r²SCAN+rVV10 predicts that SrAgTeF [P4/nmm] has a mass per unit volume of 6.38 g/cm³, an energy relative to competing phases of -25 meV/atom and an atomization energy per atom of 4.30 eV atom⁻¹.
r²SCAN+rVV10 predicts that SrAu8Bi3 [R3m] has a mass per unit volume of 14.73 g/cm³, an energy relative to competing phases of 19 meV/atom, an atomization energy per atom of 3.55 eV atom⁻¹ and a N(EF) of 0.26 per eV per atom.